formula; system; theory; remark; result
α-cristobalite SiO₂(101) surface with a single-silanol density of 4.9 nm⁻²; "reaction O-SiH2(NEt2)* → O-SiH3* + EtN=CHMe (β-hydride elimination; following O-H* + SiH2(NEt2)2 → O-SiH2(NEt2)* + HNEt2; the grafted Si is bonded to one O of the surface), A = 1.63 nm² per surface cell"; ωB97M-V//r²SCAN+rVV10; not checked against measurements; "E_rxn to fully separated products 2.13 eV; energy change of reaction to the separated products at the most favorable site identified 2.07 eV; reaction energy ΔE before by-product desorption, products adsorbed 1.40 eV; E_des (product) 0.72 eV"
clean Si(001)-2×1, calculated in a cell of four dimers; "reaction SiH2Cl2(g) → SiH2Cl* + Cl* (dissociative adsorption; the two halves go to facing atoms of two dimer rows) at whichever two nearby dimer atoms give the lowest path (bare Si and bare Si), 1.18 nm² cell"; HSE06-D3(BJ)//r²SCAN+rVV10; "not checked against measurements; a state with two lone dangling bonds may have a lower, spin-polarized form; its electronic state is in doubt"; reaction energy relative to the separated reactants -2.19 eV
MoHO₂Br* → MoO₂Br* + H* on Mo(110); -; RPBE//rev-vdW-DF2; this method puts whole depositions too far uphill; reaction energy for separately adsorbed reactants and products -0.25 eV
clean tungsten (110) surface; "reaction Hf(NMe2)4 → C8H23HfN4* + H* (by C-H scission; Hf(NMe2)4 = tetrakis(dimethylamido)hafnium) at a full inhibitor layer of acetic acid (bound by AcOH → C2H3O2* + ½ H2; 7.4 per nm²), less one molecule per cell,, A = 1.48 nm² per cell"; optB88-vdW//r²SCAN+rVV10; "not checked against measurements; a product has no bond to the surface, and might desorb"; final-state energy with products adsorbed, relative to reactants at infinite separation 0.98 eV
reaction Al(CH3)(Cp)* → Al(CH3)* + (Cp)* on Al/Ir-terminated IrAl(110); -; optB88-vdW//rev-vdW-DF2; this method puts whole depositions too far uphill; reaction energy for separately adsorbed reactants and products 0.06 eV
a-Ta₂O₅ (4.7 OH/nm²); "reaction C5H13O2Si* + H* → C3H8 + C2H6O2Si* at a full inhibitor layer of trimethoxy(propyl)silane (bound by Si(nPr)(OMe)3 + H* → SiC5H13O2* + CH4O; 1.6 per nm²), A = 1.27 nm² per cell"; optB88-vdW//r²SCAN+rVV10; "r2SCAN+rVV10 missed its lab check on layers' densities and losses; one patch of a glass that a learned potential made; the gaseous product is hardly bound there; the slab has a lower form"; ΔE_rxn (adsorbed products) 1.22 eV
SiH₃F(ads) → SiH₃(ads) + F(ads) on Si-terminated Mo₅Si₃(110); -; optB88-vdW//rev-vdW-DF2; not checked against measurements; reaction energy for separately adsorbed reactants and products -0.18 eV
reaction Ru(tmm)(CO)3* + O* → Ru(CH2C(CH)CH2)(CO)3* + OH* on Ru(10-11); tmm: trimethylenemethane; RPBE//rev-vdW-DF2; this method puts whole depositions too far uphill; reaction energy for separately adsorbed reactants and products -0.08 eV
the reaction Al(C2H5)3* + TiCl4* → Al(C2H5)3Cl* + TiCl3* on Al-terminated γ-TiAl(110); -; RPBE//rev-vdW-DF2; "this method puts whole depositions too far uphill; may include the slab's own magnetism"; reaction energy for separately adsorbed reactants and products -0.02 eV
bare Cu(111); "reaction Hf(NEtMe)4 → C12H31HfN4* + H* (by C-H scission; Hf(NEtMe)4 = tetrakis(ethylmethylamido)hafnium) at a full inhibitor layer of acetic acid (bound by AcOH → C2H3O2* + ½ H2; 6.7 per nm²), 1.48 nm² cell"; rev-vdW-DF2//r²SCAN+rVV10; "not checked against measurements; a product has no bond to the surface, and might desorb; the inhibitors move aside, over an unknown barrier"; final-state energy with products adsorbed, relative to reactants at infinite separation 1.29 eV
β-Si₃N₄(0001) surface terminated with 6.0 OH nm⁻² and 6.0 NH nm⁻²; reaction O-H* + Ru(PhEt)(Et-chd) → O-Ru(PhEt)(Et-chd·H)* (Ru(PhEt)(Et-chd) = (1-ethyl-1,4-cyclohexadiene)(ethylbenzene)ruthenium), A = 1.50 nm² per cell; optB88-vdW//r²SCAN+rVV10; "not checked against measurements; the slab has a lower form"; final-state energy with products adsorbed, relative to reactants at infinite separation -0.60 eV
CH₃OH* → CH₃* + OH* on Al/Co-terminated CoAl(110); -; RPBE//rev-vdW-DF2; not checked against measurements; reaction energy for separately adsorbed reactants and products -0.79 eV
a-HfO₂ (6.7 OH/nm²); reaction O-H* + butanal → O-(butanal·H)*, A = 1.19 nm² per cell; optB88-vdW//r²SCAN+rVV10; "not checked against measurements; includes a surface proton's move; one patch of a glass that a learned potential made; other bonds change too"; final-state energy with products adsorbed, relative to reactants at infinite separation -0.62 eV
the reaction AlH3(N(CH3)3)* → AlH2(N(CH3)3)* + H* on Ni(111); -; r²SCAN+rVV10//rev-vdW-DF2; this method puts whole depositions too far uphill; reaction energy for separately adsorbed reactants and products -0.17 eV
the reaction IrF4* → IrF3* + F* on Ir(111); -; optB88-vdW//rev-vdW-DF2; this method puts whole depositions too far uphill; reaction energy for separately adsorbed reactants and products -0.51 eV
Co(CH₂CHCH₂)(ad) + H(ad) → Co(ad) + CH₃CHCH₂(ad) on Co(0001); -; r²SCAN+rVV10//rev-vdW-DF2; this method puts whole depositions too far uphill; reaction energy for separately adsorbed reactants and products 0.15 eV
reaction Ti(N(CH3)2)* → Ti* + N(CH3)2* on Si-terminated C54-TiSi2(111); -; rev-vdW-DF2; this method puts whole depositions too far uphill; reaction energy for separately adsorbed reactants and products 0.46 eV
SiO* dissociation to O* and Si* on the Al/Ni-terminated NiAl(110) surface; -; RPBE//rev-vdW-DF2; not checked against measurements; reaction energy for separately adsorbed reactants and products 0.24 eV
reaction Al(CH3)2(Cp)* → Al(CH3)2* + (Cp)* on Al-terminated RuAl(100); -; RPBE//rev-vdW-DF2; this method puts whole depositions too far uphill; reaction energy for separately adsorbed reactants and products -0.16 eV
reaction of CoCl* with H* forming Co* and HCl* on Co/Si-terminated CoSi₂(110); -; r²SCAN+rVV10//rev-vdW-DF2; this method puts whole depositions too far uphill; reaction energy for separately adsorbed reactants and products 0.77 eV
clean Si(001)-2×1, strained by −1.5% in its plane; "reaction As (second layer) + Si (top layer) → As (top layer) + Si (second layer) (direct exchange between the top two layers; the two bonded atoms swap places directly, with no adatom or vacancy to help), 2.29 nm² cell"; RPBE//r²SCAN+rVV10; not checked against measurements; reaction energy ΔE -0.95 eV
surface decomposition of CF₃CHCHC(CF₃)O* to CF₃CCHC(CF₃)O* + H* on the Al termination of θ-CuAl₂(001); -; rev-vdW-DF2; "not checked against measurements; the surface itself rearranges"; reaction energy for separately adsorbed reactants and products 0.71 eV
non-crystalline TiO₂; reaction Ti-O + H2O → Ti-OH + H-O of one molecule with one Ti-O bond, at one Ti–O–Ti linkage of 146°, 1.82 Å breaking bond selected for a low-energy final state, target Ti bonded to 5 O, leaving O to 2 Ti; r²SCAN on r²SCAN+rVV10 geometries; "the same calculation in r2SCAN+rVV10 missed its lab check on reaction energies; a learned potential made the glass; other bonds change too; the search is unsure in glasses with a metal; the attacked bond doesn't fully break"; ΔrE relative to the infinitely separated molecule and glass, negative if exoergic -0.59 eV
the reaction Hf(N(CH3)2)N* → Hf(N(CH3)2)* + N* on Hf/N-terminated HfN(100); -; optB88-vdW//rev-vdW-DF2; "this method puts whole depositions too far uphill; the program warned about an electronic state"; reaction energy for separately adsorbed reactants and products 2.71 eV